Compound; Symmetry; System; Theory; Remark; Result
AsGa2P(11-20) slab; P3m1, No. 156; 9.8-Å-thick slab; HSE06@PBE; -; electron affinity 3.6 eV
Hf4IrSi8Ti2Zr; Pm, No. 6; Ni-on-Si substitution (site 8 of 8), substituted fraction x = 1/16; DFT (r2SCAN); -; "lattice parameter a 6.674 angstrom; b lattice parameter 3.761 angstrom; unit-cell edge length c 10.20 angstrom; doped-site bond distance d_avg, averaged over the 9 nearest neighbours 2.619 angstrom; lattice volume change on a per-atom basis -0.180 %"
HLi4P; C2/c, No. 15; neutral H vacancy, 24-atom host supercell; DFT (PBEsol); -; "M_tot per cell 0.955 μ_B; largest local magnetic moment (spin contribution) 0.027 μ_B"
SnGe; F-43m; -; DFT (r2SCAN); -; N(E) within ~0.4 eV of E_F 0.035 states/eV per atom
β-NaFeO2-type GeN2Zn(0 1 0) slab; -; 16.2-Å-thick slab; DFT (PBE); -; "⟨d_NN⟩ 1.897 angstrom; distance between the top and bottom atomic planes of the slab 15.00 angstrom; smallest interatomic separation 1.774 angstrom"
GeN8Si4Zr; P1, No. 1; -; GFN1-xTB (tight binding); -; bulk elastic modulus 159 GPa
GePt2Si; Pmc21, No. 26; -; DFT (PBEsol); -; "theoretical density 13.10 g cm⁻³; ⟨d_NN⟩ 2.435 angstrom; lattice parameter a 3.665 angstrom; b lattice parameter 5.999 angstrom; unit-cell edge length c 5.659 angstrom; average bond length from Si to its 8 closest atoms 2.648 angstrom"
LaNiZn(10-10) slab; P-62m, No. 189; 18.5-Å-thick slab; PW91; doubtful: it includes the strain energy of another functional's geometry; E_surf 1.1 J/m^2
CSi7; P-43m, No. 215; Ge-on-Si substitution (next to 1 C), substituted fraction x = 1/28; LAK; -; N(E) within ~0.4 eV of E_F 0.025 states/eV per atom
Bi2CaMg2(11-20) slab; P-3m1, No. 164; 4.8-Å-thick slab; DFT-LDA; -; electron affinity 3.6 eV
HfO4Zr; -; (010) film, ca. 10 Å thick, in the ordered crystal's own setting; DFT (PBEsol); -; electron affinity 3.7 eV
Ge6HfTa2(0 0 1) slab; C222, No. 21; 20.5-Å-thick slab; DFT (r2SCAN); -; E_surf 2.0 J/m^2